Q: What does PBEsol give for TaVO5 (I4mm)?
A: The lowest Γ-point phonon frequency excluding acoustic modes (imaginary reported as negative) is -369.7 cm-1.